Experiment gives SmScO3 (Pnma) a static permittivity of 18 (perovskite, single crystal). Within r2SCAN meta-GGA, orthorhombic perovskite samarium scandium oxide is found to have an ε(0) of 24.
Within MS2, Heusler Ni2HfAl (space group #225) is found to have a net spin moment of 0.0 μB/atom.